When an O atom (neighbours Ga at 1.91 Å (which has 3 O), Zn at 1.96 Å (4 O), Zn at 2.02 Å (4 O), Zn at 2.05 Å (4 O); 2.48 Å from the defect) at an O vacancy (charge 0; the missing O was bonded to 1 In, 1 Ga and 2 Zn; nearest metals Ga at 1.5 Å, In at 2.0 Å, Zn at 2.1 Å, Zn at 2.8 Å and Zn at 2.9 Å) in amorphous In-Ga-Zn-O (In:Ga:Zn = 5:1:6) is calculated with HSE06 on r2SCAN geometries (remark: such values missed their lab check; a learned potential made the glass), the C_Q(¹⁷O) is -1.02 MHz and the asymmetry η_Q of the quadrupole coupling tensor is 0.59.
We ran r2SCAN+rVV10 on a freestanding 2H-phase MoS2 monolayer with one Mo atom replaced by Re under 4% in-plane biaxial tension (remark: depends on the cell's size; such values missed their lab check) and found that its trap level E_t − E_v (0/1+) is 0.40 eV, its donor ionization energy (0/1+) is 0.48 eV and its (+1/0) charge transition level relative to the vacuum level is -5.50 eV.
We ran RPBE-D3//r2SCAN+rVV10 on EtSH adsorbed on Si(100)-(2×1), with one F on each dimer atom (coverage 0.85 per nm², intact) (remark: not checked against measurements) and found that its binding energy to the surface (negative if bound) is -0.34 eV.
When a surface Co atom (bonded to 7 Si, and to Co of the adsorbate; 0.7 Å below the adsorbate-free surface's top heavy atom) beside reacted Co(CO)3(NO) (split into C2CoNO3 (on Co and Si) and CO (on Co)) on CoSi2(111) (bare, Si-Co-Si termination) (coverage 0.91 × 10¹⁴ cm⁻²) is calculated with r2SCAN on r2SCAN+rVV10 geometries (remark: other products may be lower), the Bader effective charge of cobalt in the ground state is -1.27 e and the Co Bader charge (core-hole state, incl. hole charge) is -0.94 e.
When an ordered monolayer of the phosphonic acid C2H7O3P (R-PO(OH)2 → RPO3H* + ½ H2, R = ethyl) on clean Ru(0001) (1-molecule cell, 3.97 molecules/nm²) is calculated with r2SCAN+rVV10 on rev-vdW-DF2 geometries (remark: this kind of calculation missed its lab check; such changes were mostly too negative), the coating-induced work function change is -2.56 eV.
When AlMe2Cl adsorbed on bare Ag(111) (coverage 0.87 per nm², intact) is calculated with r2SCAN+rVV10, the adsorption-induced deformation energy of the surface is 0.01 eV, the distortion energy of the adsorbate, E_dist,ads is 0.49 eV, the interaction energy of the strained adsorbate and surface in the distortion/interaction analysis is -1.54 eV and the non-local van der Waals contribution to the adsorption energy is -0.46 eV.
We ran LAK on r2SCAN geometries on an O atom (bonded to 2 Ga and 1 Zn at 1.83 to 1.94 Å) in amorphous In-Ga-Zn-O (In:Ga:Zn = 1:3:2) (pristine, quenched model 1) (remark: such values missed their lab check; a learned potential made the glass) and found that its C_Q(¹⁷O) is 5.11 MHz.
We ran r2SCAN on heavily silicon-doped In2O3 (Ia-3) with 6.25% indium-site substitution (1.9×10²¹ cm⁻³) (dopants: neutral and periodic, site neighbors: 6 O, lattice: undoped r2SCAN, site symmetry: -3, SOC: off) (remark: the same calculation in HSE06 missed its lab check; another form is close in energy, and other methods may prefer it) and found that its shift of the absorption onset to higher energy on filling the rigid bands of the undoped host with as many electrons is 1.716 eV, its optical effective mass m*_opt from rigidly filling the undoped host's conduction band with as many electrons is 0.463 m_e and its unscreened plasma energy E_p for an equal density of conduction electrons in the frozen band structure of the undoped crystal is 2.38 eV.